{"compound": "PbTi4O9", "space_group": "C2", "method": "HSE06", "computed band gap [eV]": 4.32}